Calculated properties

RPBE ΔSCF on r2SCAN+rVV10 geometries run on W(110) (clean surface), surface W atom (bonded to 10 W, and to Si and I of the adsorbate; 0.1 Å above the adsorbate-free surface's top heavy atom; one of 2 alike) beside reacted SiH2I2 (split into SiH2 (on W) and 2 × I (on W)), adsorbate coverage of 0.88 per nm² (remark: its lab check passed, but had no case like this; other products may be lower) finished: EB(W 4f7/2) (EF = 0, calibrated to one experimental line) = 31.26 eV, W 4f7/2 core-level shift with respect to the substrate line = -0.13 eV